Calculated properties

compound	case	functional	remark	N 1s CLS vs. the N site with 2 H and one N as bonded neighbors in gas-phase N2H4 [eV]	initial-state N 1s binding energy shift with respect to N bound to 2 H and another N in gaseous N2H4 [eV]	ΔBE_final-state(N 1s) vs. N bonded to 2 H and N in N2H4(g) [eV]
NH2/NH-terminated a-Si3N4 (4.3 NH2 nm⁻², 4.3 NH nm⁻²)	N atom (bonded to 2 H and N, and to Si of the surface; donating an H bond to N) of intact adsorbed N2H4, surface concentration Γ = 0.86 nm⁻²	r2SCAN ΔSCF on r2SCAN+rVV10 geometries	not checked against measurements; one small patch, and a learned potential made the glass; the surface is metastable, as it has a lower form	-1.04	1.04	-2.08